Calculated properties

1. LaScO3 (Imma): DFT (PBEsol) (remark: without LO-TO splitting) highest optical phonon frequency at Γ 685 cm^-1
2. SiC2N4 (Pn-3m, No. 224), at a pressure of 3 GPa: DFT (r2SCAN) (remark: without LO-TO splitting) highest optical phonon frequency at Γ 2515 cm^-1
3. ScNiF6 (R-3, No. 148): hybrid DFT (HSE06) (remark: without LO-TO splitting) highest optical phonon frequency at Γ 650 cm^-1
4. In3GaAl2As6 (Pmm2, No. 25): DFT (r2SCAN) (remark: without LO-TO splitting) highest optical phonon frequency at Γ 349 cm^-1
5. AgAlSeTe (I212121): DFT (r2SCAN) (remark: without LO-TO splitting) highest optical phonon frequency at Γ 347 cm^-1
6. ordered Mg0.5Zn0.5Te (Pmn21, No. 31): DFT (PBEsol) (remark: without LO-TO splitting) highest optical phonon frequency at Γ 266 cm^-1
7. PtZnSi (F-43m, No. 216): SG4 (remark: without LO-TO splitting) highest optical phonon frequency at Γ 247 cm^-1
8. Sc2SbSe (P4/mmm, No. 123): DFT (PBEsol) (remark: without LO-TO splitting) highest optical phonon frequency at Γ 267 cm^-1
9. BaAg2Br8 (I422): DFT (r2SCAN) (remark: doubtful: it relaxed to a cell whose proportions differ from the given one's by over 8%; without LO-TO splitting) highest optical phonon frequency at Γ 244 cm^-1
10. ScAlN2 (R-3m), at 10 GPa: DFT (r2SCAN) (remark: without LO-TO splitting) highest optical phonon frequency at Γ 734 cm^-1
11. Mo2Si (I4/mcm, No. 140): HSE03 (remark: without LO-TO splitting) highest optical phonon frequency at Γ 474 cm^-1
12. In2Al3GaAs4P2 (Cm), at 2 GPa: DFT (PBEsol) (remark: without LO-TO splitting) highest optical phonon frequency at Γ 398 cm^-1